Simulation summary

Crystal	Space group	System	Theory	Remark	Result
a-InZnO (In:Zn = 1:2)	-	O atom (bonded to 1 In and 3 Zn; 3.23 Å from the defect) at interstitial H (charge -1; as a hydroxyl; nearest metals Zn at 2.3 Å, Zn at 2.6 Å, Zn at 2.6 Å, Zn at 2.6 Å and Zn at 2.7 Å)	LAK on r2SCAN geometries	such values missed their lab check; a learned potential made the glass; it may ionize in a larger cell; metals trap two of the electrons, and in HSE06 such forms are almost never as stable as charge +1	¹⁷O C_Q -2.61 MHz
aqueous-phase redox equilibrium [As(HPO4)(OH)4]⁻ + 2 e⁻ + 2 H⁺ ⇌ [As(HPO4)(OH)2]⁻ + 2 H2O	-	ligand, in any protonation state: phosphate	ωB97M-V/SMD//B3LYP-D4 with 12 explicit outer waters	the method's mean absolute error on like measurements is 0.19 V	E°_red (vs. SHE) 0.62 V
H-covered Ge(111)	-	reaction SnH4(g) + H* → SnH3* + H2(g) (exchange with a surface group; the two bonds swap partners) at a surface Ge atom, 1.25 nm² cell	HSE06-D3(BJ)//r2SCAN+rVV10 with a ωB97M-V cluster correction	not checked against measurements	activation barrier from the adsorbed state 2.18 eV; relative energy of the transition state (zero = separated reactants) 1.93 eV; overall reaction barrier, maximum energy rise from any state to a subsequent state, including product desorption 2.18 eV
a-Al2O3/a-InGaZnO4 stack	-	O atom (bonded to 1 Ga at 1.92 Å, 2 Zn at 1.99 to 2.17 Å and 1 In at 2.29 Å; 2.4 Å from the defect's centre; 5.0 Å into the amorphous InGaZnO4 from the interface) at an O vacancy (charge +2; 6.4 Å into the amorphous InGaZnO4 from the interface) in a stack	HSE06 ΔSCF	atoms' shifts narrowly missed their lab check; one small model of the interface; includes a wider rearrangement of the stack; atoms move off their sites; the defect has rebonded away from its first site	O 1s core-level shift with respect to the mean binding energy in the interior of a-InGaZnO4 without the defect 0.76 eV
amorphous Si3N4 slab terminated by NH2 (4.3 nm⁻²) and NH (4.3 nm⁻²)	-	O atom (in C4H8O; bonded to C, and to Si of the surface) of reacted butanal (inserted into a surface Si-N bond), adsorbate coverage of 0.86 per nm²	HSE06 ΔSCF on r2SCAN+rVV10 geometries	not checked against measurements; one small patch, and a learned potential made the glass; the surface is metastable, as it has a lower form; other products may be lower	core-level O 1s binding-energy shift (relative to O bonded to C in gaseous butanal) -2.92 eV
hydroxylated α-cristobalite SiO2(101) (single silanols, 4.9 OH/nm²)	-	N atom (in C4H15HfN2O3Si; bonded to 2 C and Si) of the adsorbed product of the step Hf-O-H* + SiH(NMe2)3 → Hf-O-SiH(NMe2)2* + HNMe2 (earlier: HfCl4 binds at O-H and loses Cl as HCl, then H2O replaces the grafted group's Cl with OH, releasing HCl (three times)), adsorbate coverage of 0.61 per nm²	HSE06 ΔSCF on r2SCAN+rVV10 geometries	its lab check passed, but had no case like this; the product may have lower forms	BE(N 1s) relative to E_vac of the surface prior to adsorption (single-line experimental calibration) 404.34 eV
H3PO4-aided reaction of Si(NH2)2F-N(SiH3)2 (SiN cluster model) with liquid water to break the Si-N bond	-	microsolvated by 3 extra waters, 1 mol/L etchant, associative route	PBE0-D3(BJ)/SMD//B3LYP-D4	this method missed its lab check; the change with temperature is unreliable; ωB97M-V's Si-N barriers are far below those from measured etch rates	log₁₀(k_TST/s⁻¹) per bond (80 °C, [etchant] = 1 M) 7.6; log₁₀(k_TST/s⁻¹) per bond (160 °C, [etchant] = 1 M) 6.7
V_O at the 180° (010) domain wall in orthorhombic Pca2_1 ZrO2	-	tetragonal mode in antiphase across the wall, in-register polar layers (Pbca-like), +2 charge state, defect position (0.25, 0.75, 0.25) in nonpolar parent cell units, O site of coordination number 3, one defect every 54 Å² of wall, wall motion via oxygen crossing the cation layer	r2SCAN on r2SCAN+rVV10 geometries	not checked against measurements; uncorrected for its images' field, which can attract the wall	activation energy of the single wall step that crosses the defect, taken in the easier direction 0.918 eV; domain-wall step barrier through the defect, harder direction 1.018 eV; overall barrier to wall passage through the defect, lower-barrier direction 1.081 eV; overall DW propagation barrier across the defect site (harder direction) 1.082 eV
L12 ZrRh3	Pm-3m	averaged over orientations, single crystal with fully diffuse surfaces	PBEsol + a Boltzmann size-effect model	not checked against measurements; its bulk resistivity comes from a calculation that missed its lab check	square-wire resistivity at 295 K and 5 nm linewidth 26.0 μΩ·cm; square-wire resistivity at 295 K and 10 nm linewidth 18.6 μΩ·cm; square-wire resistivity at 295 K and 20 nm linewidth 14.8 μΩ·cm; square-wire resistivity at 295 K and 50 nm linewidth 12.6 μΩ·cm
Al(N(CH3)2)2I adsorbed on Al-terminated θ-CuAl2(001)	-	-	rev-vdW-DF2	this method missed its lab check	E_ad (negative = bound) -2.85 eV; formation energy with Al(s), CH4(g), NH3(g), HI(g) and H2(g) as reference species -0.55 eV
supported Pt_6 cluster on bare GaN(10-10)	-	most stable of the structures adsorbed flat	r2SCAN+rVV10	-	smallest Pt-Pt separation within the cluster 2.51 Å; shortest bond length to surface N 1.94 Å; cluster charge by Bader (QTAIM) partitioning -0.63 e; Hirshfeld-partitioned net spin moment on the supported cluster 0.0 Bohr magnetons; cluster–substrate binding energy excluding the relaxation of the detached cluster (positive = bound) 11.76 eV
amorphous MoO3 with 4.1 OH per nm² (a model of molybdenum's native oxide)	-	reaction [C4H9O3P]H* + HfCl4 → [C4H9O3P]HfCl3* + HCl at a full inhibitor layer of butylphosphonic acid (bound by BuPO3H2 + OH* → PC4H10O3* + H2O; 3.4 per nm²), 1.46 nm² cell	r2SCAN+rVV10	not checked against measurements; a structure isn't fully relaxed; from a constrained structure, not a true saddle; one patch of a glass that a learned potential made	E_a from the adsorbed state 0.42 eV
amorphous indium gallium zinc oxide with an atomic ratio of In:Ga:Zn = 3:1:2	-	O atom (bonded to 3 In and 1 Zn; 2.99 Å from the defect) at an O vacancy holding one H (charge -1; as H on metal; the missing O was bonded to 2 In, 1 Ga and 1 Zn; nearest metals Ga at 1.9 Å, Zn at 1.9 Å, In at 2.1 Å, In at 2.3 Å and In at 3.7 Å)	LAK on r2SCAN geometries	such values missed their lab check; a learned potential made the glass; metals trap two of the electrons, and in HSE06 such forms are almost never as stable as charge +1	¹⁷O C_Q 1.90 MHz
gas-phase dissociation Sn(OH)(dmamp)⁻ (rearranged) → Sn(OH) + dmamp⁻	-	dmamp: 1-dimethylamino-2-methyl-2-propoxo	ωB97M-V//ωB97X-D3(BJ)	not checked against measurements	ΔE_diss(0 K) 2.29 eV
gaseous P(OH)	-	name: hydroxophosphorus	ωB97X-D3(BJ)	-	P-O internuclear distance 1.636 Å
Si(001)-(2×1):H with one Ge atom at the nearest non-bonded equivalent top-layer site to the reaction site	-	reaction H* + H* → H2(g) (recombinative desorption) at neighbouring atoms of two dimers in one row (Si-H and Si-H), 2.36 nm² supercell	HSE06-D3(BJ)//r2SCAN+rVV10	not checked against measurements	reaction energy to the separated products 2.33 eV; ΔE_rxn (adsorbed products, before desorption) 2.26 eV; energy needed to release the adsorbed product into the gas phase 0.08 eV
isolated neutral Xe–Au diatomic system	-	lowest state found, referenced to the free atoms	scalar-relativistic PBE0	not checked against measurements	interatomic potential energy U(r) at r = 0.4 Å 9007.8 eV; interatomic potential energy U(r) at r = 0.45 Å 6303.3 eV; interatomic potential energy U(r) at r = 0.5 Å 4569.1 eV; interatomic potential energy U(r) at r = 0.6 Å 2561.7 eV; interatomic potential energy U(r) at r = 0.7 Å 1486.1 eV; interatomic potential energy U(r) at r = 0.8 Å 898.3 eV
bare Ru(0001) surface	-	C atom (in CH3Al; bonded to 3 H and Al) of reacted AlMe2Cl (split into CH3Al (on Ru), CH3 (on Ru) and Cl (on Ru)), adsorbate coverage of 0.99 per nm²	PBEsol ΔSCF on r2SCAN+rVV10 geometries	its lab check passed, but had no case like this; other products may be lower	C 1s XPS peak position on a Fermi-referenced binding-energy scale calibrated with one measured line 283.51 eV
organosilicate glass (SiCOH) with CH3/Si = 1/3 (Si30C10O55H30 model)	-	reaction Si-CH3 + NH3 → Si-NH2 + CH4 of one molecule with one Si-CH3 bond, scission of one 1.83 Å bond chosen for its low-lying transition state, with 3 O and 1 C around the attacked silicon and 3 H and 1 Si around the leaving carbon, whose other bonds lie 110°, 111° and 112° from it	r2SCAN+rVV10	barely checked against measurements; the glass is a bond-switching model; probably about 0.2 eV too low, to judge by coupled cluster on molecules	energy of the activated complex relative to the free gas and the bare glass 1.91 eV; reaction barrier measured from the molecule's most stable state beside the bond 1.85 eV
(10-10)-oriented wurtzite ZnO with 8.9 HCl/nm² adsorbed on a previously adsorbate-free surface	-	1.34 nm² supercell	r2SCAN+rVV10	a rebuilt layer, which a real surface needn't reach	back-bond scission count per cell 12
bare Co(0001) surface	-	Si atom (in Cl2Si; bonded to 2 Cl, and to 2 Co of the surface) of reacted SiCl4 (split into Cl2Si (on Co) and 2 × Cl (on Co)), adsorbate coverage of 1.19 per nm²	r2SCAN on r2SCAN+rVV10 geometries	other products may be lower	Q_Bader of Si (ground state) 1.60 e; final-state Bader charge of Si, including the core-hole charge 0.77 e; Bader electrons gained by the adsorbate upon core-hole creation (overestimates the charge transfer) 1.40
H_i near the interface of Al0.25Ga0.75N grown pseudomorphically on GaN(0001)	-	2.5 Å into the Al0.25Ga0.75N from interface 1, the Ga face, (0001), of GaN against Al0.25Ga0.75N, bonded to 1 Ga + 1 N at charge +1, bonded to 1 Al + 2 Ga at charge -1	TASK	one site in one model; one charge is only metastable; its depth differs with its charge; the same calculation in HSE06 missed its lab check	energy of the +1/0 transition level relative to the valence-band edge of GaN 3.32 eV
4H-SiC	P63mc	interstitial F next to interstitial O, 4H polytype, charge +1, on the C site with 4 Si at 1.88 to 1.90 Å, atom: C with 1 O at 1.40 Å, 1 F at 1.46 Å and 2 Si at 1.87 Å, 1.4 Å from the defect	r²SCAN	-	QTAIM atomic charge of C in the ground state -0.26 e; shift in the QTAIM atomic charge of C from its value in the defect-free crystal 2.47 e
single Cr atom on free-standing ML 1T-SnS2 with a top-bottom S vacancy pair at the shortest possible separation	-	at the relaxed adatom position	r2SCAN+rVV10	-	atoms-in-molecules (AIM) charge on Cr 0.93 e; shortest chromium–sulfur distance 2.29 Å; shortest chromium–tin distance 2.55 Å